Q: What does ωB97M-V//ωB97X-D3(BJ) give for gaseous Zr(NHMe)(OMe)3 (name: trimethoxo(methylamido)zirconium) (remark: not checked against measurements)?
A: The ionisation energy (vertical) is 8.20 eV and the first adiabatic ionization energy is 7.52 eV.

Q: What does r2SCAN-D4//ωB97X-D3(BJ) give for gaseous CH3I (name: iodomethane) (remark: this method's mean absolute error is over its lab check's limit)?
A: The ionisation energy (vertical) is 9.38 eV.

Q: What does CCSD(T)//ωB97X-D3(BJ) give for gaseous TeMe(NCO) (name: (isocyanato)(methyl)tellurium) (remark: not checked against measurements)?
A: The ionisation energy (vertical) is 8.33 eV, the first adiabatic ionization energy is 8.22 eV, the vertical EA is 0.23 eV, the adiabatic electron affinity EA_ad is 1.40 eV and the first VDE of the corresponding monoanion is 2.68 eV.

Q: What does B2GP-PLYP-D3(BJ)//ωB97X-D3(BJ) give for gaseous GeMe3Et (name: ethyltrimethylgermane) (remark: not checked against measurements)?
A: The ionisation energy (vertical) is 9.59 eV and the first adiabatic ionization energy is 8.50 eV.

Q: What does r2SCAN-D4//ωB97X-D3(BJ) give for gaseous Ru(CO)(PMe3) (name: carbonyl(trimethylphosphine)ruthenium) (remark: not checked against measurements; a ground state's spin is unsure)?
A: The ionisation energy (vertical) is 6.04 eV, the first adiabatic ionization energy is 5.89 eV, the vertical EA is 0.42 eV and the adiabatic electron affinity EA_ad is 0.67 eV.

Task: estimate the CCSD(T)//ωB97X-D3(BJ) result for gaseous Te(iPr) (name: isopropyltellurium) (remark: not checked against measurements; a structure keeps a stray imaginary mode).
Answer: ionisation energy (vertical) 8.11 eV, first adiabatic ionization energy 8.09 eV, vertical EA 1.73 eV and adiabatic electron affinity EA_ad 1.78 eV

Q: What does r2SCAN-D4//ωB97X-D3(BJ) give for gaseous BMe2Et (name: ethyldimethylborane) (remark: this method's mean absolute error is over its lab check's limit)?
A: The ionisation energy (vertical) is 9.87 eV.

Task: estimate the CCSD(T)//ωB97X-D3(BJ) result for gaseous NiMe2 (name: dimethylnickel) (remark: not checked against measurements; a ground state's spin is unsure).
Answer: ionisation energy (vertical) 8.67 eV, vertical EA 1.41 eV and adiabatic electron affinity EA_ad 1.77 eV

Task: estimate the CCSD(T)//ωB97X-D3(BJ) result for gaseous HCN (name: hydrogen cyanide).
Answer: ionisation energy (vertical) 13.85 eV and first adiabatic ionization energy 13.54 eV

Q: What does PBE0-D3(BJ)//ωB97X-D3(BJ) give for gaseous AsBr (name: arsenic monobromide) (remark: not checked against measurements)?
A: The ionisation energy (vertical) is 8.88 eV, the first adiabatic ionization energy is 8.78 eV, the vertical EA is 1.21 eV, the adiabatic electron affinity EA_ad is 1.32 eV and the first VDE of the corresponding monoanion is 1.42 eV.

Q: What does ωB97M-V//ωB97X-D3(BJ) give for gaseous Hf(NCO)2 (name: bis(isocyanato)hafnium) (remark: not checked against measurements)?
A: The ionisation energy (vertical) is 7.77 eV, the first adiabatic ionization energy is 7.20 eV, the vertical EA is 1.03 eV and the adiabatic electron affinity EA_ad is 1.25 eV.

Q: What does ωB97M-V//ωB97X-D3(BJ) give for gaseous As(SiH3)2 (name: bis(silyl)arsenic) (remark: not checked against measurements)?
A: The ionisation energy (vertical) is 8.75 eV, the IP_ad (cation rearranges during geometry optimization) is 7.90 eV, the vertical EA is 1.92 eV, the adiabatic electron affinity EA_ad is 2.15 eV and the first VDE of the corresponding monoanion is 2.35 eV.

Task: estimate the r2SCAN-D4//ωB97X-D3(BJ) result for gaseous MoF2Cl3 (name: trichlorodifluoromolybdenum) (remark: not checked against measurements).
Answer: ionisation energy (vertical) 9.33 eV, first adiabatic ionization energy 9.04 eV, vertical EA 3.12 eV, adiabatic electron affinity EA_ad 3.61 eV and first VDE of the corresponding monoanion 3.82 eV

Task: estimate the PBE0-D3(BJ)//ωB97X-D3(BJ) result for gaseous CF (name: carbon monofluoride) (remark: not checked against measurements).
Answer: ionisation energy (vertical) 9.85 eV, vertical EA 0.30 eV and first VDE of the corresponding monoanion 0.99 eV

Task: estimate the r2SCAN-D4//ωB97X-D3(BJ) result for gaseous TiF(NH2) (name: amidofluorotitanium) (remark: not checked against measurements).
Answer: ionisation energy (vertical) 7.19 eV, first adiabatic ionization energy 7.01 eV, vertical EA 0.47 eV, adiabatic electron affinity EA_ad 0.50 eV and first VDE of the corresponding monoanion 0.54 eV

Task: estimate the B2GP-PLYP-D3(BJ)//ωB97X-D3(BJ) result for gaseous AsOF3 (name: trifluorooxoarsenic) (remark: not checked against measurements).
Answer: ionisation energy (vertical) 12.99 eV, first adiabatic ionization energy 12.20 eV, vertical EA 0.45 eV, adiabatic electron affinity EA_ad 2.05 eV and first VDE of the corresponding monoanion 4.18 eV

Task: estimate the r2SCAN-D4//ωB97X-D3(BJ) result for gaseous GaMe2(NH2) (name: amidodimethylgallium) (remark: this method's mean absolute error is over its lab check's limit).
Answer: ionisation energy (vertical) 9.02 eV

Task: estimate the B2GP-PLYP-D3(BJ)//ωB97X-D3(BJ) result for gaseous Rh(MeCp)(CO) (name: carbonyl(methylcyclopentadienyl)rhodium) (remark: not checked against measurements; a ground state's spin is unsure).
Answer: ionisation energy (vertical) 6.89 eV, first adiabatic ionization energy 6.75 eV, vertical EA 1.24 eV and adiabatic electron affinity EA_ad 1.53 eV

Q: What does PBE0-D3(BJ)//ωB97X-D3(BJ) give for gaseous Nb(NH2)3 (name: triamidoniobium) (remark: not checked against measurements)?
A: The ionisation energy (vertical) is 6.51 eV and the first adiabatic ionization energy is 5.73 eV.

Task: estimate the CCSD(T)//ωB97X-D3(BJ) result for gaseous POCl3 (name: phosphoryl chloride) (remark: not checked against measurements).
Answer: ionisation energy (vertical) 11.91 eV, first adiabatic ionization energy 11.16 eV, adiabatic electron affinity EA_ad 1.54 eV and first VDE of the corresponding monoanion 3.40 eV

Q: What does ωB97M-V//ωB97X-D3(BJ) give for gaseous TaCl4(NHMe) (name: tetrachloro(methylamido)tantalum) (remark: not checked against measurements)?
A: The ionisation energy (vertical) is 10.08 eV, the first adiabatic ionization energy is 8.89 eV, the vertical EA is 2.00 eV, the adiabatic electron affinity EA_ad is 2.27 eV and the first VDE of the corresponding monoanion is 2.58 eV.

Task: estimate the r2SCAN-D4//ωB97X-D3(BJ) result for gaseous SiH2(SiMe3) (name: dihydrido(trimethylsilyl)silicon) (remark: not checked against measurements).
Answer: ionisation energy (vertical) 7.85 eV, vertical EA 0.82 eV, adiabatic electron affinity EA_ad 1.44 eV and first VDE of the corresponding monoanion 2.05 eV

Q: What does PBE0-D3(BJ)//ωB97X-D3(BJ) give for gaseous InI (name: indium monoiodide) (remark: not checked against measurements)?
A: The ionisation energy (vertical) is 8.66 eV and the adiabatic electron affinity EA_ad is 0.72 eV.

Task: estimate the B2GP-PLYP-D3(BJ)//ωB97X-D3(BJ) result for gaseous PHCl2 (name: dichlorophosphine).
Answer: ionisation energy (vertical) 10.14 eV